DFT results

formula; symmetry; theory; diffusion Monte Carlo cohesive energy [eV/atom]; experiment
B6Sb; R-3m; diffusion Monte Carlo on cohesion (with LDA's fixed nodes); 5.57; -
Si2B11P; Cm; diffusion Monte Carlo on cohesion (with LDA's fixed nodes); 5.82; -
SiI2; R-3; diffusion Monte Carlo on cohesion (with LDA's fixed nodes); 2.79; -
C2SO4F4; P21/c; diffusion Monte Carlo on cohesion (with LDA's fixed nodes); 4.35; -
BaBe2N2; I4/mcm; diffusion Monte Carlo on cohesion (with LDA's fixed nodes); 4.76; -
antifluorite Na2O; -; diffusion Monte Carlo on cohesion (with LDA's fixed nodes); 3.04; cohesive energy = 3.03 eV per atom (heats of formation)
Be37Si5P26; C222; diffusion Monte Carlo on cohesion (with LDA's fixed nodes); 3.71; -
(NH4)2KSiF7; P212121; diffusion Monte Carlo on cohesion (with LDA's fixed nodes); 4.00; -
Ruddlesden-Popper Ba2ZrO4; I4/mmm; diffusion Monte Carlo on cohesion (with LDA's fixed nodes); 6.42; -
Be6SiC4; R3m; diffusion Monte Carlo on cohesion (with LDA's fixed nodes); 5.20; -
TeO2F2; P21/c; diffusion Monte Carlo on cohesion (with LDA's fixed nodes); 3.14; -
β-Si3N4; -; diffusion Monte Carlo on cohesion (with LDA's fixed nodes); 6.08; Si3N4 (hexagonal): cohesive energy = 5.93 eV per atom (atomization energy from thermochemical data at 298 K)
B2O3; R-3c; diffusion Monte Carlo on cohesion (with LDA's fixed nodes); 6.69; B2O3 (phase not stated): cohesive energy = 6.467 eV per atom (heats of formation)
B4N4Se3; P2; diffusion Monte Carlo on cohesion (with LDA's fixed nodes); 5.64; -
BaAl2O(BO3)2; R32; diffusion Monte Carlo on cohesion (with LDA's fixed nodes); 6.44; -
AlAsF6; R-3; diffusion Monte Carlo on cohesion (with LDA's fixed nodes); 4.33; -